According to DFT (PBEsol), the band of the symmetric Si-O stretch of O bonded to Ga and Si (mixed with the Ga-O stretch of O bonded to Ga and Si; one mode per cell) at the reacting site after the step O-H* + O-SiH2(NEt2)* → (O)2SiH2* + HNEt2 (earlier: SiH2(NEt2)2 binds at O-H and loses NEt2 as HNEt2) on amorphous InGaZnO4 with a surface OH density of 6.9 nm⁻² (computational cell 1.2 nm² in area) (remark: not checked against measurements; one small patch, and a learned potential made the glass; the product may have lower forms) has an infrared intensity (per cell, field normal to the surface) of 7.4 km/mol.
According to r2SCAN+rVV10, the band of the Si-O stretch of O bonded to Mo and Si (mixed with the Mo-O stretch of O bonded to Mo and Si; one mode per cell) at the reacting site after the step O-H* + MoO2Cl2 → O-MoO2Cl* + HCl on Si(100)-2×1 saturated with one OH and one H per dimer (OH groups aligned on one side of the row) (computational cell 1.2 nm² in area) (remark: not checked against measurements; the product may have lower forms) has an infrared intensity (per cell, field normal to the surface) of 110 km/mol.
According to rev-vdW-DF2, the band of the symmetric C-H stretch of CH3 bonded to C (one mode per cell) at the reacting site after the step N-H* + Ru(EtCp)(dmpd) → N-Ru(EtCp)* + Hdmpd (dmpd = 2,4-dimethylpentadienyl) on β-Si3N4(0001) with 6.0 NH2 and 6.0 NH per nm² (1.5 nm² cell) (remark: not checked against measurements; the product may have lower forms) has an infrared intensity (per cell, field normal to the surface) of 0.1 km/mol.
At the r2SCAN+rVV10 level, the band of the antisymmetric deformation of CH3 bonded to N (the lower in wavenumber of 2 such; one mode per cell) at the reacting site after the step Hf(NMe2)4 → Hf(NMe2)3* + NMe2* on Ru(0001) covered by a quarter monolayer of hcp-hollow O in a (2×2) structure (computational cell 1.0 nm² in area) (remark: not checked against measurements; the product may have lower forms) shows an infrared intensity (per cell, field normal to the surface) of 0.4 km/mol.
At the r2SCAN+rVV10 level, the band of the O-H stretch of weakly hydrogen-bonded OH bonded to Si (one mode per cell) at the reacting site before the step La-O-H* + Hf(NMe2)4 → La-O-Hf(NMe2)3* + HNMe2 (earlier: LaCp3 binds at O-H and loses Cp as CpH, then H2O replaces the grafted group's Cp with OH, releasing CpH (twice)) on α-cristobalite SiO2(101) surface with 4.9 single silanol groups per nm² (computational cell 1.6 nm² in area) (remark: not checked against measurements; other bonds also changed, which the equation doesn't show) shows an infrared intensity (per cell, field normal to the surface) of 14 km/mol.
At the r2SCAN+rVV10 level, the band of the rock of CH3 bonded to C (mixed with the twist of CH2 bonded to C and Ir; the higher in wavenumber of 2 such; one mode per cell) at the reacting site before the step Et* + H* → C2H6 (earlier: C2H6 dissociates at a bond to H) on bare Ir(111) (1.0 nm² cell) (remark: not checked against measurements) shows an infrared intensity (per cell, field normal to the surface) of 0.0 km/mol.
At the DFT (PBEsol) level, the band of the torsion of CH3 bonded to N (mixed with the skeletal bend at Hf bonded to five N; rock of CH3 bonded to N; one mode per cell) at the reacting site after the step N-H* + Hf(NMe2)4 → N-Hf(NMe2)3* + HNMe2 on AlN(10-10), with one NH2 on each top Al and one H on each top N (0.9 nm² cell) (remark: not checked against measurements; the product may have lower forms; less sure, as it couples to atoms that were held; rough, from few k-points) shows an infrared intensity (per cell, summed over both in-plane directions) of 24 km/mol.
At the r2SCAN+rVV10 level, the band of the B-Cl stretch of Cl bonded to B and Mo (mixed with the symmetric Mo-B stretch of B bonded to two Cl and three Mo; one mode per cell) at the reacting site after the step BCl3 → BCl2* + Cl* on bare Mo(110) (1.1 nm² cell) (remark: not checked against measurements; the product may have lower forms) shows an infrared intensity (per cell, field normal to the surface) of 23 km/mol.
At the rev-vdW-DF2 level, the band of the antisymmetric Mo-O stretch of O bonded to Mo and Ni (one mode per cell) at the reacting site after the step MoO2Cl2 → MoO2Cl* + Cl* on pristine Ni(111) (computational cell 0.8 nm² in area) (remark: not checked against measurements; the product may have lower forms) shows an infrared intensity (per cell, field normal to the surface) of 0.0 km/mol.
According to DFT (PBEsol), the band of the O-H stretch of weakly hydrogen-bonded OH bonded to two Al (the 2nd highest in wavenumber of 3 such; 2 modes per cell) at the reacting site after the step Ru(dmbd)(CO)3 → Ru(dmbd)(CO)2* + CO (dmbd = 2,3-dimethylbutadiene) on hydroxylated α-Al2O3(0001) slab bearing 15.3 bridging OH per square nanometer of surface (computational cell 1.4 nm² in area) (remark: not checked against measurements; the product may have lower forms) has an infrared intensity (per cell, field normal to the surface) of 32 km/mol.
According to r2SCAN+rVV10, the band of the bend of CH bonded to two C and two Ta (mixed with the C-C stretch of CH bonded to two C and Ta; the 5th highest in wavenumber of 9 such; 2 modes per cell) at the reacting site after the step RuCp2 → Ru(C5H5)* + C5H5* on pristine Ta(110) (computational cell 1.2 nm² in area) (remark: not checked against measurements; the product may have lower forms) has an infrared intensity (per cell, field normal to the surface) of 1.8 km/mol.
At the r2SCAN+rVV10 level, the band of the antisymmetric C-H stretch of CH3 bonded to C (6 modes per cell) at the reacting site after the step Si-H* + Hf(NEtMe)4 → Si-Hf(NEtMe)3* + HNEtMe on dimerized 2×1 (100) surface of Si0.5Ge0.5 with one hydrogen atom chemisorbed on each dimer atom (computational cell 1.2 nm² in area) (remark: not checked against measurements; one random arrangement of the alloy; the product may have lower forms) shows an infrared intensity (per cell, field normal to the surface) of 33 km/mol.
At the DFT (PBEsol) level, the band of the rock of CH3 bonded to N (mixed with the rock of CH3 bonded to C; the lower in wavenumber of 2 such; 2 modes per cell) at the reacting site after the step Ge-H* + Hf(NEtMe)4 → Ge-NEtMe* + HfH(NEtMe)3 on H-passivated Ge(100)-2×1 surface made up of H–Ge–Ge–H dimers (computational cell 1.3 nm² in area) (remark: not checked against measurements; the product may have lower forms) shows an infrared intensity (per cell, field normal to the surface) of 0.6 km/mol.
At the rev-vdW-DF2 level, the band of the bend of SH bonded to Hf and Zn (the highest in wavenumber of 4 such; one mode per cell) at the reacting site after the step S-H* + HfCl4 → S-HfCl3* + HCl on zinc-blende ZnS(110), with one H2S for each top Zn, a third of them split into SH and H (1.2 nm² cell) (remark: not checked against measurements; the product may have lower forms) shows an infrared intensity (per cell, field normal to the surface) of 2.7 km/mol.